{"compound": "amorphous InGaZnO4 (cooled at 270 K/ps)", "system": "Ga atom (bonded to 5 O at 1.84 to 2.11 Å), defect-free, quenched sample 6", "method": "r²SCAN with semicore states", "remark": "such values missed their lab check; a learned potential made the glass; the sign means little, as η is near 1", "quadrupole coupling C_Q of ⁷¹Ga [MHz]": 15.9}
{"compound": "non-crystalline In-Ga oxide of metal composition In:Ga = 1:2", "system": "Ga atom (bonded to 4 O at 1.81 to 1.90 Å) (the lower in coupling of 2 such), defect-free, melt-quenched sample 1", "method": "r²SCAN with semicore states", "remark": "such values missed their lab check; a learned potential made the glass; the sign means little, as η is near 1", "quadrupole coupling C_Q of ⁷¹Ga [MHz]": 17.2}